With r2SCAN+rVV10, we obtain for a fcc Ag(100)/rhombohedral Ca2PI(10-14) junction, fit 2 (remark: this method failed a lab check: work of separation) a work of separation of 0.945 J/m².
Calculations on Sr4Bi2O [I4mm] with r2SCAN+rVV10 yield an enthalpy of formation of -1.74 eV/atom.